Calculations on a neutral S vacancy in a sheet of TaS2 (36-atom cell) with PBEsol yield a DOS within ~0.4 eV of E_F of 0.337 states/eV per atom.
With PBEsol, we obtain for Ge substituting for Si in A15 Mo3Si [Pm-3n] (1 in 8) a DOS within ~0.4 eV of E_F of 0.487 states/eV per atom.
Calculations on Mo3WSi8 [Immm] with r²SCAN+rVV10 yield a DOS within ~0.4 eV of E_F of 0.090 states/eV per atom.
Calculations on C-site Si in C2N3Nb5 [P-6m2, No. 187] (on 1 of 8 sublattice sites) with PBEsol yield a DOS within ~0.4 eV of E_F of 0.458 states/eV per atom.
Calculations on Ni3PbS2Sn [R-3m, No. 166] with r2SCAN (remark: doubtful) yield a DOS within ~0.4 eV of E_F of 0.456 states/eV per atom.
With PBE, we obtain for Au2CdHfSn2 [R3m, No. 160] a DOS within ~0.4 eV of E_F of 0.269 states/eV per atom.
Calculations on Ag2Na [Fd-3m, No. 227] with PBE yield a DOS within ~0.4 eV of E_F of 0.289 states/eV per atom.
Calculations on a neutral H interstitial in NiAl7 [C2/m] (32-atom cell) with r2SCAN yield a DOS within ~0.4 eV of E_F of 0.332 states/eV per atom.